compound	space group	case	functional	remark	result
AlBr32Ga8Ge3	C2/m	-	rev-vdW-DF2	-	enthalpy of formation -0.73 eV/atom
OTi4(100) surface	Pm-3m	-	r²SCAN	-	γ_surf 1.76 J/m²
CdLi2O4Ti	I-4m2	-	r²SCAN	-	average volume per atom 10.8 Å³/atom
C4H6O3	P21/c	-	r²SCAN+rVV10	-	G 9 GPa; elastic modulus 23 GPa
NaO4Pd3	Pm-3n	-	r²SCAN	-	G 62 GPa; elastic modulus 167 GPa
Cu5GePd4	P4/m	-	r²SCAN	-	total magnetic moment per atom 0.00 Bohr magnetons per atom
Ba16S32SiSn7	P1	-	r²SCAN+rVV10	-	average volume per atom 28.5 Å³/atom
NOTi6(11-23) surface	P-31c	-	r²SCAN	-	E_vac − EF 3.47 eV
Mn3Ni12As	Im-3m	-	r²SCAN	-	average volume per atom 11.2 Å³/atom
pyroxene-type BiGaO3	-	-	HSE06	-	calculated Eg (direct) 3.15 eV; calculated band-gap energy (incl. SOC) 2.88 eV
GaNiY(210) surface	Pnma	spin polarisation off	r²SCAN+rVV10	-	γ_surf 1.60 J/m²
Cd8OSb15Si8	C2	-	HSEsol	the magnetic order is undecided	largest atomic magnetic moment 0.06 μ_B; magnetisation μ0M 0.01 T
C5Hf6N	C2/m	isolated Yb solute atom	r²SCAN	-	dissolution energy of ytterbium -0.43 eV; Yb solution enthalpy at saturation 0.91 eV; Yb solute misfit volume ΔV 3.6 Å³
C2ILaO6	C2/c	-	evGW0 from r²SCAN	-	minimum vertical QP gap in eigenvalue-only self-consistent GW with fixed W (evGW0) 5.98 eV
Na2HoMoO4(PO4)	Ibca	-	HSE06	4f levels left out	calculated Eg (direct) 5.75 eV; calculated band-gap energy (incl. SOC) 5.74 eV
Al18FeMn8Ni9(110) surface	C2/m	-	r²SCAN	-	γ_surf 1.93 J/m²
W7MoSi16O48	C2	-	r²SCAN+U	the magnetic order is undecided	largest atomic magnetic moment 1.11 μ_B; magnetisation μ0M 0.21 T; min(E_non-FM) − EFM 0.0 meV per magnetic atom
HgIn2Te	R-3m	-	r²SCAN+rVV10	-	density 8.18 g/cm^3; decomposition energy ΔEd (compound minus competing phases) 16 meV/atom; cohesive energy Ec 2.35 eV/atom; density of states at the Fermi level 0.31 per eV per atom
AlSi3Ti2	Amm2	-	r²SCAN	-	G 108 GPa; elastic modulus 256 GPa
Ge8HgO48Te8Zn7	P312	-	PBE0	-	enthalpy of formation -1.28 eV/atom
LaO6Y3	Ia-3	Mg_i center	r²SCAN, against HSE06's band edges	-	ionization energy of the deepest defect level, measured from the nearer band edge 1.21 eV
CeNaS2	R-3m	-	r²SCAN	-	density 3.79 g/cm^3; decomposition energy ΔEd (compound minus competing phases) -81 meV/atom; cohesive energy Ec 4.83 eV/atom
BaTiSi3O9	P-6c2	-	r²SCAN	-	hole polaron level above the VBM 2.03 eV; EST (hole) 0.732 eV
XA-type CoFe2Si(110) surface	-	-	GGA-PBEsol	-	γ_surf 2.59 J/m²